Y2TeS (P6_3/mmc, hexagonal) by PET-MAD-S 1.6 (machine-learned potential) (remark: without LO-TO splitting) => ω_max(Γ) 302 cm⁻¹
Y2RhSn (P2_1/m, monoclinic) by PET-MAD-S 1.6 (machine-learned potential) (remark: without LO-TO splitting) => ω_max(Γ) 175 cm⁻¹
Mg2CdSe2Te (Cmc21) by PET-OMAD-S (machine-learned potential) (remark: without LO-TO splitting) => ω_max(Γ) 279 cm⁻¹
Ta4Al5 (I4/mmm) by PBEsol (remark: without LO-TO splitting) => ω_max(Γ) 350 cm⁻¹
Mg7Pd2Ag (P3m1, trigonal) by PBEsol (remark: without LO-TO splitting) => ω_max(Γ) 326 cm⁻¹
Ba3Sr3Ca (P6_3/m, hexagonal) by PBEsol (remark: without LO-TO splitting) => ω_max(Γ) 108 cm⁻¹
Ti4Mo3 (R-3m, rhombohedral) by SevenNet-l3i5 (machine-learned potential) (remark: without LO-TO splitting) => ω_max(Γ) 280 cm⁻¹
Pt2AuAg3 (P-3m1, trigonal) by PBEsol (remark: without LO-TO splitting) => ω_max(Γ) 200 cm⁻¹
BaCF (C2/m, monoclinic) by PET-MAD-S 1.6 (machine-learned potential) (remark: without LO-TO splitting) => ω_max(Γ) 1909 cm⁻¹
HfTi4N5 (I4/mmm, tetragonal) by PBEsol (remark: without LO-TO splitting) => ω_max(Γ) 635 cm⁻¹
Sc5Ir4Pd (P4/mmm, tetragonal) by PET-OMAD-S (machine-learned potential) (remark: without LO-TO splitting) => ω_max(Γ) 329 cm⁻¹
ScPdAuZn (F-43m) by PET-OMAD-S (machine-learned potential) (remark: without LO-TO splitting) => ω_max(Γ) 230 cm⁻¹
Hg2Zn3Te5 (I-4m2) by PET-OMAD-S+D3(BJ) (machine-learned potential) (remark: without LO-TO splitting) => ω_max(Γ) 199 cm⁻¹
Sr8Ag (I4/mmm, tetragonal) by MACE-MPA-0 (machine-learned potential) (remark: without LO-TO splitting) => ω_max(Γ) 100 cm⁻¹
ScIrO4 (P2_1/c, monoclinic) by PBEsol (remark: without LO-TO splitting) => ω_max(Γ) 703 cm⁻¹
Cs2TeO2F4 (C2/m) by SevenNet-l3i5 (machine-learned potential) (remark: without LO-TO splitting) => ω_max(Γ) 789 cm⁻¹